Task: estimate the r²SCAN result for the (10-10) surface plane of Mg4RhIrGe2 (P-6m2, #187) (outermost layer a half layer of Ge, subsurface Mg2Ir).
Answer: work function Φ 4.05 eV

Q: What does r²SCAN give for the (001) surface of YRu2RhB2 (Cmmm) (ending in half a plane of YB2 over Ru2Rh)?
A: The work function Φ is 3.41 eV.

Q: What does r²SCAN give for the (001) surface plane of LaRu2P2 (I4/mmm, #139) (outermost layer a half layer of La, subsurface P)?
A: The work function Φ is 1.98 eV.

Q: What does r²SCAN give for the (110) surface plane of Ba11In6O3 (I4/mcm, #140) (outermost layer Ba, subsurface Ba6O4)?
A: The work function Φ is 2.31 eV.

Task: estimate the r²SCAN result for the (001) surface plane of HfIn (P4/mmm, #123) (outermost layer Hf, subsurface In).
Answer: work function Φ 4.34 eV

Q: What does r²SCAN give for the (111) surface of Mg5In3 (Fmmm) (ending in half a plane of Mg over In, Mg and In)?
A: The work function Φ is 3.79 eV.

Task: estimate the r²SCAN result for the (001) surface of BaAgInGe2 (I-4m2) (ending in half a plane of Ba over Ge).
Answer: work function Φ 2.31 eV

Task: estimate the r²SCAN result for the (131) surface of TaNb2C3 (C2/m) (ending in TaNb2C3 over TaNb2C3).
Answer: work function Φ 3.61 eV

Task: estimate the r²SCAN result for the (110) surface plane of L12 Cu3Al (outermost layer 2 Cu, subsurface CuAl).
Answer: work function Φ 4.41 eV

Task: estimate the r²SCAN result for the (001) surface plane of orthorhombic cupric sulfide (Cmcm, #63) (outermost layer Cu, subsurface S).
Answer: work function Φ 3.73 eV

Q: What does r²SCAN give for the (001) surface plane of Sc5SeS5 (C2/m, #12) (outermost layer S, subsurface Sc, S and Sc)?
A: The work function Φ is 4.74 eV.

Task: estimate the r²SCAN result for the (010) surface of Au4Ga (Cmmm) (ending in 2 Au over Ga).
Answer: work function Φ 4.81 eV